Simulation summary

BiTe [P-3m1, no. 164], +0.8% biaxial strain in the (0001) plane | GFN1-xTB (tight binding) | strain energy E_s: 0.594 meV per atom | avg. in-plane stress (+ = tension): 0.384 GPa